Task: estimate the LAK on r2SCAN geometries result for an O atom (bonded to 2 In and 1 Ga at 1.81 to 2.15 Å) in a-InGaZnO₄ at a low density of 4.75 g/cm³ (defect-free, melt-quenched sample 7) (remark: such values missed their lab check; a learned potential made the glass).
Answer: ¹⁷O C_Q -3.72 MHz